r2SCAN run on Ba2 O6 Pb1 U1 (Fm-3m) finished: energy distance from the lowest conduction band to the next = 0.81 eV, hole effective mass mp* = 2.4 m_0, DOS effective mass m*_DOS (holes) = 6.0 m_0, effective DOS Nv (T = 300 K) = 3.7e+20 per cm³, valence-band separation Ev1 − Ev2 = 1.37 eV
r2SCAN run on Ce(CO3)2 (I-42d) finished: energy distance from the lowest conduction band to the next = 0.00 eV, hole effective mass mp* = 3.1 m_0, DOS effective mass m*_DOS (holes) = 4.6 m_0, effective DOS Nv (T = 300 K) = 2.5e+20 per cm³, valence-band separation Ev1 − Ev2 = 0.00 eV
r2SCAN run on K2 Np1 O6 Tl1 (Fm-3m) finished: energy distance from the lowest conduction band to the next = 0.70 eV, hole effective mass mp* = 1.8 m_0, DOS effective mass m*_DOS (holes) = 11 m_0, effective DOS Nv (T = 300 K) = 9.6e+20 per cm³, valence-band separation Ev1 − Ev2 = 0.00 eV
r2SCAN run on Ca2 Na1 Np1 O6 (R3) finished: energy distance from the lowest conduction band to the next = 0.96 eV, hole effective mass mp* = 8.5 m_0, DOS effective mass m*_DOS (holes) = 20 m_0, effective DOS Nv (T = 300 K) = 2.2e+21 per cm³, valence-band separation Ev1 − Ev2 = 0.01 eV
r2SCAN run on Np1 O6 Y1 Zn1 (P-31c) finished: energy distance from the lowest conduction band to the next = 0.00 eV, hole effective mass mp* = 5.2 m_0, DOS effective mass m*_DOS (holes) = 8.8 m_0, effective DOS Nv (T = 300 K) = 6.6e+20 per cm³, valence-band separation Ev1 − Ev2 = 0.00 eV
r2SCAN run on SrVOF5 (Pbcm) finished: energy distance from the lowest conduction band to the next = 0.00 eV, hole effective mass mp* = 23 m_0, DOS effective mass m*_DOS (holes) = 14 m_0, effective DOS Nv (T = 300 K) = 1.4e+21 per cm³, valence-band separation Ev1 − Ev2 = 0.00 eV
r2SCAN run on Ba2 Ca1 O6 U1 (C2/m) finished: energy distance from the lowest conduction band to the next = 0.75 eV, hole effective mass mp* = 2.9 m_0, DOS effective mass m*_DOS (holes) = 7.1 m_0, effective DOS Nv (T = 300 K) = 4.8e+20 per cm³, valence-band separation Ev1 − Ev2 = 0.01 eV
r²SCAN+rVV10 run on Ce1 Cl5 K1 (C2/c) finished: energy distance from the lowest conduction band to the next = 0.00 eV, hole effective mass mp* = 6.2 m_0, DOS effective mass m*_DOS (holes) = 8.4 m_0, effective DOS Nv (T = 300 K) = 6.1e+20 per cm³, valence-band separation Ev1 − Ev2 = 0.01 eV
r²SCAN+rVV10 run on Ce1 H2 O6 P2 (P-3m1) finished: energy distance from the lowest conduction band to the next = 0.11 eV, hole effective mass mp* = 2.4 m_0, DOS effective mass m*_DOS (holes) = 2.5 m_0, effective DOS Nv (T = 300 K) = 1e+20 per cm³, valence-band separation Ev1 − Ev2 = 0.47 eV
r2SCAN run on K2 Mg1 O6 Pu1 (Fm-3m) finished: energy distance from the lowest conduction band to the next = 1.03 eV, hole effective mass mp* = 13 m_0, DOS effective mass m*_DOS (holes) = 38 m_0, effective DOS Nv (T = 300 K) = 5.9e+21 per cm³, valence-band separation Ev1 − Ev2 = 0.00 eV
r2SCAN run on Ba1 Ce1 Cs2 F8 (I-4m2) finished: energy distance from the lowest conduction band to the next = 0.00 eV, hole effective mass mp* = 11 m_0, DOS effective mass m*_DOS (holes) = 16 m_0, effective DOS Nv (T = 300 K) = 1.6e+21 per cm³, valence-band separation Ev1 − Ev2 = 0.00 eV
r2SCAN run on Cs1 La1 O8 S2 (P2₁/c) finished: energy distance from the lowest conduction band to the next = 0.00 eV, hole effective mass mp* = 5.7 m_0, DOS effective mass m*_DOS (holes) = 6.4 m_0, effective DOS Nv (T = 300 K) = 4e+20 per cm³, valence-band separation Ev1 − Ev2 = 0.00 eV
r2SCAN run on F3 K2 Mo1 Na1 O3 (P4₂nm) finished: energy distance from the lowest conduction band to the next = 0.00 eV, DOS effective mass m*_DOS (holes) = 49 m_0, effective DOS Nv (T = 300 K) = 8.7e+21 per cm³, valence-band separation Ev1 − Ev2 = 0.00 eV
r2SCAN run on rhombohedral BaCeO₃ finished: energy distance from the lowest conduction band to the next = 0.00 eV, hole effective mass mp* = 1.7 m_0, DOS effective mass m*_DOS (holes) = 3.0 m_0, effective DOS Nv (T = 300 K) = 1.3e+20 per cm³, valence-band separation Ev1 − Ev2 = 0.00 eV
r2SCAN run on CeCd(PO4)2 (I-4m2) finished: energy distance from the lowest conduction band to the next = 0.00 eV, hole effective mass mp* = 3.7 m_0, DOS effective mass m*_DOS (holes) = 5.6 m_0, effective DOS Nv (T = 300 K) = 3.4e+20 per cm³, valence-band separation Ev1 − Ev2 = 0.08 eV
r2SCAN run on Rb2CeTeO6 (Fm-3m) finished: energy distance from the lowest conduction band to the next = 0.10 eV, hole effective mass mp* = 2.1 m_0, DOS effective mass m*_DOS (holes) = 8.6 m_0, effective DOS Nv (T = 300 K) = 6.4e+20 per cm³, valence-band separation Ev1 − Ev2 = 0.00 eV